Calculated properties

W4N3 (space group Cmmm)
functional: HSE
calculated electronic band gap: 0.00 eV